Relaxed structures from a DFT study of interstitial H near the interface of Si3N4 on the polar faces of GaN

They can include metastable forms and reference structures, such as a clean host or a free molecule. Learned potentials proposed many of the starting structures, and made any amorphous part.

A periodic cell (Ga150H43N292Si100, charge -1), relaxed in HSE06:
585
Lattice="11.0371 11.4701 0 -11.9201 11.4701 0 -0.2932 -0.2245 23.9293" pbc="T T T"
H -4.248 10.311 0.021
H 7.239 10.307 0.028
N -1.756 12.701 0.443
N 0.029 6.625 0.538
N 9.718 12.697 0.451
N -0.408 18.098 0.538
N -2.296 4.402 0.683
N -2.734 15.873 0.685
N 0.761 3.563 0.837
N 2.167 8.856 0.835
N -0.939 9.635 0.785
N -7.173 11.087 0.78
N 4.305 11.087 0.776
N -4.926 13.437 0.816
N 6.554 13.433 0.814
N -8.082 14.183 0.84
N 3.401 14.183 0.83
N 0.325 15.035 0.83
N 5.692 16.45 0.755
N -5.787 16.45 0.762
N 1.724 20.329 0.836
N -1.383 21.105 0.793
N 3.056 5.775 0.882
N -3.173 7.357 0.924
N -6.213 8.079 0.895
N 5.266 8.077 0.9
N -10.236 11.902 0.863
N 1.246 11.902 0.857
N 2.617 17.249 0.879
N -3.614 18.827 0.93
N -4.062 10.405 1.007
N 7.416 10.402 1.015
Ga -1.343 7.839 1.347
Ga -2.247 10.972 1.313
Ga 9.229 10.97 1.326
Ga -3.18 13.97 1.252
Ga 8.297 13.968 1.257
Ga 0.401 1.68 1.367
Ga -0.529 4.873 1.415
Ga 4.754 6.261 1.417
Ga 1.78 7.029 1.366
Ga 0.842 10.183 1.392
Ga -0.036 13.152 1.359
Ga -6.229 14.644 1.41
Ga 5.251 14.643 1.405
Ga -0.965 16.344 1.411
Ga 4.314 17.731 1.412
Ga 1.341 18.501 1.366
Ga -1.784 19.309 1.352
Ga 0.397 21.652 1.397
Ga 2.581 4.082 1.467
Ga -3.633 5.561 1.453
Ga -7.562 9.337 1.494
Ga 3.918 9.338 1.494
Ga -5.39 11.743 1.452
Ga 6.087 11.741 1.454
Ga -8.545 12.371 1.456
Ga 2.936 12.373 1.451
Ga 2.145 15.553 1.459
Ga -4.072 17.031 1.456
Ga -4.478 8.616 1.556
Ga 7 8.614 1.566
N 0.35 1.745 3.342
N -0.514 4.835 3.336
N -1.372 7.848 3.307
N -2.26 10.942 3.291
N 9.217 10.941 3.304
N -0.087 13.217 3.334
N -3.123 13.981 3.268
N 8.354 13.977 3.272
N -0.952 16.307 3.332
N 1.248 18.564 3.35
N -1.815 19.319 3.314
N 2.567 4.004 3.409
N -3.604 5.552 3.374
N 4.815 6.32 3.387
N 1.69 7.091 3.35
N -7.571 9.369 3.41
N 3.91 9.367 3.412
N 0.815 10.125 3.362
N -5.388 11.671 3.402
N 6.09 11.669 3.405
N -8.447 12.422 3.406
N 3.035 12.421 3.401
N -6.268 14.736 3.37
N 5.212 14.735 3.364
N 2.129 15.473 3.4
N -4.045 17.023 3.378
N 4.375 17.791 3.381
N 0.369 21.596 3.367
N -4.476 8.617 3.458
N 7.002 8.615 3.468
Ga 0.799 3.513 4.001
Ga -2.27 4.27 3.982
Ga 3.023 5.809 3.982
Ga -0.054 6.603 4.016
Ga -3.128 7.338 4.011
Ga 2.123 8.863 4.02
Ga -0.95 9.649 3.971
Ga -4.023 10.432 4.004
Ga 7.452 10.431 4.015
Ga -10.241 11.925 3.988
Ga 1.242 11.925 3.982
Ga -1.83 12.711 3.987
Ga 9.645 12.711 3.999
Ga -4.908 13.472 3.956
Ga 6.568 13.47 3.961
Ga -8.021 14.209 4.029
Ga 3.461 14.208 4.026
Ga 0.363 14.985 3.994
Ga -2.708 15.743 3.981
Ga -5.818 16.505 4.023
Ga 5.66 16.503 4.02
Ga 2.582 17.279 3.976
Ga -0.494 18.075 4.017
Ga -3.57 18.808 4.021
Ga 1.679 20.335 4.022
Ga -1.393 21.119 3.982
Ga -6.25 8.089 4.053
Ga 5.228 8.086 4.062
Ga -7.136 11.162 4.056
Ga 4.343 11.16 4.06
N -2.266 4.277 5.931
N 3.021 5.81 5.947
N -3.137 7.352 5.949
N -0.954 9.651 5.926
N -1.831 12.7 5.946
N -4.914 13.466 5.927
N 6.561 13.463 5.93
N 0.369 14.991 5.945
N -2.705 15.753 5.931
N 2.576 17.281 5.938
N -1.396 21.122 5.939
N -1.393 1.229 5.961
N 0.805 3.516 5.955
N -5.366 5.039 5.958
N -0.068 6.586 5.961
N -6.253 8.108 5.982
N 5.226 8.1 5.994
N -9.351 8.881 5.967
N 2.132 8.875 5.965
N -4.025 10.422 5.953
N 7.45 10.419 5.965
N -7.138 11.169 5.996
N 4.342 11.163 5.999
N -10.237 11.934 5.96
N 1.246 11.932 5.953
N -8.02 14.221 5.977
N 3.462 14.219 5.972
N -5.805 16.51 5.964
N -0.51 18.059 5.961
N -3.579 18.82 5.96
Ga 0.373 1.738 6.626
Ga -2.726 2.498 6.597
Ga 2.573 4.03 6.601
Ga -0.505 4.793 6.595
Ga -3.594 5.561 6.558
Ga -6.7 6.312 6.588
Ga 4.782 6.306 6.605
Ga 1.71 7.089 6.596
Ga -1.378 7.883 6.598
Ga -4.476 8.632 6.572
Ga 7.002 8.63 6.585
Ga -7.587 9.381 6.608
Ga 3.894 9.377 6.618
Ga -10.673 10.156 6.621
Ga 0.807 10.151 6.606
Ga -2.262 10.918 6.604
Ga 9.211 10.916 6.618
Ga -5.361 11.688 6.594
Ga 6.115 11.688 6.61
Ga -8.478 12.444 6.62
Ga 3.006 12.444 6.622
Ga -0.064 13.211 6.608
Ga -3.158 13.971 6.582
Ga -6.249 14.721 6.593
Ga 5.23 14.72 6.602
Ga 2.139 15.498 6.601
Ga -0.938 16.265 6.592
Ga -4.035 17.029 6.569
Ga 1.27 18.561 6.593
Ga -1.819 19.352 6.607
N -2.736 2.503 8.548
N -0.495 4.796 8.544
N -3.594 5.581 8.486
N -6.702 6.319 8.523
N 1.714 7.092 8.537
N -1.371 7.911 8.545
N -4.483 8.642 8.512
N 6.994 8.634 8.527
N -7.593 9.378 8.543
N -3.164 13.979 8.532
N -6.257 14.717 8.542
N 5.224 14.724 8.548
N -0.925 16.27 8.541
N -4.04 17.043 8.506
N 1.273 18.57 8.532
N 0.379 1.737 8.594
N 2.571 4.028 8.558
N 4.786 6.296 8.551
N 3.892 9.362 8.555
N 0.812 10.139 8.565
N -10.668 10.155 8.588
N -2.263 10.918 8.562
N 9.209 10.915 8.574
N -5.373 11.68 8.553
N 6.102 11.677 8.566
N 3.004 12.445 8.569
N -8.481 12.45 8.571
N -0.062 13.214 8.568
N 2.142 15.494 8.554
N -1.815 19.379 8.554
Ga -2.287 4.307 9.133
Ga -5.359 5.053 9.136
Ga -0.059 6.607 9.141
Ga -3.147 7.367 9.116
Ga -6.25 8.106 9.134
Ga -2.71 15.78 9.131
Ga -0.494 18.079 9.144
Ga -3.588 18.834 9.133
Ga -1.404 1.237 9.2
Ga 0.826 3.522 9.242
Ga 3.011 5.807 9.205
Ga 5.233 8.09 9.154
Ga -9.346 8.87 9.222
Ga 2.132 8.866 9.223
Ga -4.035 10.412 9.181
Ga 7.435 10.408 9.2
Ga -7.162 11.16 9.171
Ga 4.316 11.151 9.188
Ga 1.249 11.913 9.235
Ga -1.833 12.708 9.184
Ga -4.927 13.462 9.186
Ga 6.532 13.46 9.229
Ga -8.028 14.231 9.216
Ga 3.461 14.226 9.244
Ga 0.4 14.991 9.238
Ga -5.792 16.496 9.161
Ga 2.573 17.278 9.196
Ga -0.933 9.685 9.278
Ga -10.221 11.92 9.276
Ga -1.379 21.155 9.287
N -5.344 5.075 11.047
N -3.132 7.403 11.031
N -3.576 18.852 11.048
N -1.427 1.249 11.137
N -2.296 4.345 11.057
N -0.065 6.637 11.06
N 5.249 8.048 11.091
N -6.236 8.108 11.064
N -4.047 10.42 11.147
N -7.197 11.13 11.102
N 4.272 11.097 11.117
N -1.861 12.723 11.121
N -2.71 15.817 11.054
N -5.775 16.46 11.111
N 2.566 17.282 11.131
N -0.495 18.112 11.063
N 0.82 3.536 11.236
N 3.005 5.808 11.151
N 2.147 8.833 11.181
N -9.331 8.85 11.179
N 7.425 10.397 11.159
N -10.212 11.905 11.248
N 1.222 11.879 11.168
N 6.521 13.439 11.2
N -4.925 13.451 11.153
N -8.028 14.242 11.17
N 3.465 14.219 11.194
N 0.398 15.001 11.228
N -0.93 9.742 11.31
N -1.37 21.212 11.315
Ga -2.732 2.565 11.714
Ga -0.533 4.87 11.654
Ga -3.623 5.648 11.693
Ga -6.686 6.315 11.702
Ga 4.799 6.252 11.715
Ga -1.389 7.904 11.735
Ga -4.478 8.614 11.694
Ga 6.999 8.594 11.726
Ga -7.551 9.33 11.749
Ga -5.441 11.648 11.712
Ga -3.139 14.041 11.695
Ga -0.94 16.339 11.652
Ga -4.04 17.092 11.72
Ga -1.825 19.367 11.743
Ga 0.341 1.717 11.841
Ga 1.669 7.056 11.821
Ga 3.935 9.289 11.765
Ga 6.015 11.619 11.768
Ga 2.982 12.417 11.84
Ga -0.08 13.177 11.82
Ga -6.257 14.695 11.773
Ga 5.229 14.787 11.839
Ga 1.249 18.529 11.818
Ga 2.596 4.06 11.924
Ga -2.345 11.011 11.851
Ga 9.124 11 11.862
Ga -8.444 12.448 11.856
Ga 2.187 15.525 11.936
Ga -10.559 10.115 12.003
Ga 0.929 10.116 11.991
H 0.227 1.509 13.385
H 2.787 12.28 13.371
H -8.22 12.57 13.436
H -0.198 12.964 13.365
N -2.944 14.41 13.547
N -2.508 2.929 13.562
N -0.7 5.194 13.586
N -3.398 5.791 13.618
N 5.028 6.064 13.609
N -6.659 6.373 13.599
N -1.485 7.817 13.633
N 6.995 8.25 13.619
N -4.478 8.349 13.595
N 5.689 11.121 13.577
N -5.792 11.507 13.551
N -1.089 16.663 13.591
N -3.814 17.219 13.634
N -1.917 19.272 13.642
N 1.394 7.101 13.746
N 5.324 15.253 13.666
N 0.971 18.632 13.738
N 2.937 4.261 13.806
N 4.052 8.623 13.754
N -7.432 8.875 13.759
N 2.525 15.793 13.8
H 6.192 15.767 13.795
N 8.626 11.406 13.917
N -2.877 11.468 13.939
N -6.345 14.59 13.882
H -0.037 4.527 14.006
N -9.954 9.834 13.96
N 1.556 9.774 13.968
H 4.347 13.389 13.97
H -0.419 15.999 14.009
Si -2.343 4.563 14.074
Si -3.087 7.432 14.148
H 4.284 9.563 14.11
H -7.296 9.828 14.119
H -5.379 14.862 14.095
Si -2.73 16.028 14.077
Si 5.498 7.573 14.21
Si -6.018 7.786 14.189
Si -3.507 18.854 14.163
Si -0.229 6.825 14.264
Si 4.135 16.3 14.291
Si -0.638 18.304 14.27
Si -7.381 16.094 14.369
H 0.426 2.645 14.454
Si 2.382 8.306 14.488
H 9.392 10.949 14.461
H -2.141 10.965 14.481
H 0.06 14.1 14.47
Si 1.949 19.851 14.473
Si 7.031 10.999 14.615
Si -4.499 11.182 14.62
Si 5.128 12.407 14.644
Si -6.28 12.816 14.6
Si 8.354 13.135 14.688
Si -3.051 13.182 14.717
N 0.529 3.382 15.155
N 6.791 12.692 15.207
N 0.16 14.848 15.159
Si 2.154 3.889 15.272
Si -10.607 10.601 15.264
Si 0.918 10.568 15.268
N -4.633 12.849 15.297
Si 1.794 15.362 15.265
N 1.104 12.241 15.538
N -10.423 12.274 15.53
N -2.293 4.331 15.741
N -0.785 10.622 15.694
N -2.673 15.775 15.74
N -1.265 22.109 15.699
N 2.956 14.165 15.843
N -1.421 1.816 15.91
N 5.7 7.589 15.924
N -5.787 7.697 15.898
N -3.011 7.859 15.861
N -4.873 10.192 15.937
N -7.252 11.939 15.901
N -1.784 13.291 15.909
N -8.57 14.196 15.851
N -3.44 19.268 15.876
N -0.398 6.772 16.016
N 6.641 10.099 15.999
N 4.191 11.735 16.004
N -0.813 18.24 16.021
N -7.237 16.279 16.1
N 4.237 16.337 16.061
Si -0.9 3.442 16.16
N 2.817 8.012 16.181
N -8.67 8.059 16.165
Si -1.259 14.911 16.166
Si -0.131 0.8 16.296
Si -0.513 12.251 16.29
Si -8.908 12.634 16.281
Si 2.608 12.609 16.31
H -2.435 5.122 16.352
N 1.93 5.226 16.41
Si -4.434 8.601 16.446
H -2.837 16.557 16.357
N 1.52 16.704 16.416
Si 7.051 8.509 16.479
Si -1.673 7.577 16.899
Si -7.102 7.937 16.9
Si 4.382 7.863 16.92
N -10.199 10.026 16.901
N 1.311 9.994 16.914
Si -6.201 10.87 16.921
Si 4.131 14.815 16.917
Si -2.095 19.023 16.909
Si 5.287 10.753 16.991
H 5.956 13.44 17.006
Si -7.402 14.787 16.988
H -5.505 13.519 17.082
Si 3.42 5.358 17.216
Si 0.473 5.727 17.154
Si 3.019 16.858 17.201
Si 0.07 17.2 17.158
Si -0.34 10.177 17.311
Si -0.811 21.66 17.312
N -7.234 9.589 17.53
N -0.434 4.189 17.607
Si 2.527 9.117 17.617
Si -8.966 9.169 17.594
N 4.279 9.468 17.612
N -0.835 15.666 17.617
N -6.241 13.811 17.729
N 5.259 13.786 17.67
H -4.671 6.051 17.842
N -1.167 8.899 17.947
N -9.32 12.793 17.936
N 2.154 12.813 17.942
H -5.101 17.5 17.863
N -1.612 20.365 17.947
N -0.157 0.305 18.019
N -0.567 11.763 18.015
N -2.08 6.425 18.09
N 4.049 6.648 18.12
N -2.507 17.878 18.104
N 3.623 18.176 18.102
N 3.483 3.97 18.211
N 7.103 8.708 18.191
N -4.387 8.77 18.159
N 6.412 11.544 18.196
N -5.069 11.588 18.185
N 3.111 15.458 18.187
H -9.876 12.053 18.334
H 1.587 12.09 18.354
N 0.603 6.721 18.59
N 0.169 18.201 18.594
H -3.157 13.593 18.651
H 8.291 13.594 18.688
Si -3.55 5.986 18.794
Si -3.977 17.443 18.813
Si 7.379 10.317 18.895
Si -4.103 10.359 18.886
Si -9.251 14.166 18.949
Si 2.264 14.199 18.923
Si -1.424 3.872 19.05
Si -1.846 15.343 19.047
N -1.841 2.191 19.142
Si 5.464 12.735 19.129
N -2.257 13.661 19.117
Si -6.017 12.735 19.161
N -3.123 4.421 19.335
N -9.364 8.839 19.333
N -3.557 15.874 19.346
Si -1.122 0.667 19.436
Si -0.913 6.497 19.375
N 2.104 8.816 19.351
Si -1.541 12.141 19.421
Si -1.34 17.963 19.386
N 8.982 10.645 19.518
N -2.493 10.662 19.505
Si -1.364 9.284 19.643
Si -1.804 20.745 19.647
Si -4.97 8.121 19.718
Si 6.503 8.083 19.749
Si 4.271 6.247 19.836
Si 3.843 17.743 19.816
Si 1.599 7.239 19.945
Si 1.172 18.725 19.932
N 1.295 3.005 19.972
N -6.938 11.39 19.962
N 4.543 11.386 19.951
N 0.888 14.496 19.961
N -0.551 4.958 20.075
N -8.105 13.745 20.133
N 3.387 13.748 20.118
N -0.979 16.427 20.081
N -3.977 6.853 20.247
N -6.493 16.35 20.184
N 4.994 16.37 20.18
N 2.556 5.831 20.282
N -1.577 7.759 20.322
N -6.575 7.921 20.273
N 4.896 7.886 20.294
N -4.833 9.748 20.322
N 6.64 9.718 20.332
N 5.96 13.943 20.34
N 2.134 17.322 20.267
N -4.413 18.292 20.275
N -2.018 19.224 20.327
Si -4.365 4.037 20.43
N -5.52 13.932 20.373
Si -4.806 15.499 20.442
N -9.78 11.774 20.514
N 1.706 11.772 20.51
Si 1.121 4.636 20.613
N -0.024 9.876 20.601
Si -9.754 10.048 20.578
Si 1.723 10.046 20.582
Si 0.7 16.116 20.609
N -0.461 21.342 20.596
Si 4.462 14.825 20.747
Si -6.689 9.731 20.804
Si 4.786 9.721 20.803
Si -8.146 12.184 20.809
Si 3.34 12.189 20.794
Si -7.021 14.814 20.764
Si 0.705 13.065 21.043
Si 1.13 1.583 21.061
H -0.377 10.695 21.108
N -0.917 12.402 21.137
H -0.821 22.153 21.112
N -0.488 0.915 21.151
Si -2.784 7.36 21.468
H 0.155 8.206 21.504
Si -3.219 18.821 21.48
N 0.264 18.819 21.548
H -0.28 19.679 21.5
N 0.695 7.344 21.555
N -8.331 9.877 21.673
N 3.146 9.871 21.673
Si -4.208 10.082 21.918
Si 7.265 10.069 21.924
N -4.112 4.286 22.169
N -3.539 11.738 22.154
N 7.931 11.728 22.162
N -4.552 15.755 22.179
N 0.767 4.812 22.322
N -3.275 8.729 22.323
N 8.205 8.72 22.332
N 0.344 16.289 22.32
N -1.935 6.012 22.361
N -5.941 10.139 22.405
N 5.534 10.132 22.407
N -7.399 15.088 22.421
N 4.083 15.091 22.406
N -2.365 17.479 22.366
Si -1.672 1.241 22.514
N 1.675 2.289 22.543
N -1.359 3.016 22.529
H -4.341 12.282 22.486
H 7.127 12.269 22.496
N -7.846 12.396 22.483
N 3.64 12.397 22.471
Si -2.102 12.72 22.503
N 1.242 13.763 22.533
N -1.792 14.493 22.525
H -5.983 6.109 22.558
H 5.496 6.104 22.56
Si -0.17 6.219 22.644
Si -0.599 17.692 22.642
Si -2.509 4.382 22.837
Si -2.945 15.853 22.839
Si -6.129 16.178 22.94
Si 5.348 16.181 22.932
Si 0.376 3.338 23.045
Si -7.42 10.818 22.96
Si 4.058 10.819 22.955
Si -8.493 13.865 23.049
Si 2.993 13.866 23.038
Si -0.054 14.813 23.037
H 1.932 8.633 23.745
H -1.3 9.394 23.696
H 1.486 20.107 23.746
H -1.748 20.865 23.704
H -3.516 7.292 23.845
H -6.468 7.91 23.807
H 5.014 7.909 23.812
H -3.958 18.769 23.851
